First-principles data

crystal, symmetry, method, remark, formation energy per atom [eV/atom]
orthorhombic ordered Cd0.4Hg0.4Zn0.2Se, Imm2, LAK, doubtful: it includes the strain energy of another functional's geometry, -0.5